Simulation summary

Calculations on F-43m BAs with [Cd_B] = 2.3×10²¹ cm⁻³ (6.25% of B sites) (periodically repeated neutral dopants, lattice constants fixed at the undoped r2SCAN values, no SOC) with DFT-r2SCAN (remark: not checked against measurements) yield a depth of EF below the valence-band edge for rigid undoped-host bands with the same hole count of 0.596 eV and a density of states at the Fermi energy for a rigid-band model of the pristine host with equal hole density of 6.4e+21 per eV per cm³.

Calculations on As-doped ZnTe (F-43m, 2.8×10²⁰ cm⁻³, 1.56% of Te sites substituted) (periodic dopant array, charge state q = 0, cell fixed to the undoped r2SCAN+rVV10 lattice, no SOC) with TASK on r2SCAN geometries (remark: not checked against measurements) yield a Fermi level position below the valence band maximum of 0.100 eV and an E_CBM − EF of 2.681 eV.

With DFT-r2SCAN, we obtain for a 3C-SiC crystal (F-43m) with 3.0×10²¹ beryllium atoms per cubic centimeter incorporated on 6.25% of its silicon sites (ordered neutral dopants, r2SCAN lattice parameters of the pristine host, site symmetry -43m, spin-orbit coupling neglected) (remark: not checked against measurements; another form is close in energy, and other methods may prefer it; the band is ill-defined at some k-points; the Fermi level is uncertain) a Fermi level position below the valence band maximum of 0.425 eV and an E_CBM − EF of 2.121 eV.

With LAK on r2SCAN geometries, we obtain for InAlP2 in the P-4m2 structure with 3.12% substitution of In by Cd (3.4×10²⁰ cm⁻³) (neutral dopants arranged periodically in an ordered alloy, fixed undoped r2SCAN cell, without spin-orbit interaction) (remark: not checked against measurements) a depth of EF below the valence-band edge for rigid undoped-host bands with the same hole count of 0.142 eV and a density of states at the Fermi energy for a rigid-band model of the pristine host with equal hole density of 4.5e+21 per eV per cm³.

With TASK on r2SCAN geometries, we obtain for Mg-doped AlP (F-43m, 7.6×10²⁰ cm⁻³, 3.12% of Al sites substituted) (periodically repeated neutral dopants, lattice constants fixed at the undoped r2SCAN values, no SOC) (remark: not checked against measurements) a depth of EF below the valence-band edge for rigid undoped-host bands with the same hole count of 0.132 eV and a density of states at the Fermi energy for a rigid-band model of the pristine host with equal hole density of 8.3e+21 per eV per cm³.

Calculations on C-doped AlAs (F-43m, 3.4×10²⁰ cm⁻³, 1.56% of As sites substituted) (periodically repeated neutral dopants, lattice constants fixed at the undoped r2SCAN values, no SOC) with TASK on r2SCAN geometries (remark: not checked against measurements) yield a Fermi level position below the valence band maximum of 0.085 eV and an E_CBM − EF of 2.517 eV.

Calculations on F-43m BAs with [Ge_As] = 1.1×10²¹ cm⁻³ (3.12% of As sites) (periodically repeated neutral dopants, lattice constants fixed at the undoped r2SCAN values, no SOC) with HSE06 on r2SCAN geometries (remark: not checked against measurements) yield an EV − EF (undoped host with the same number of holes in jellium) of 0.392 eV.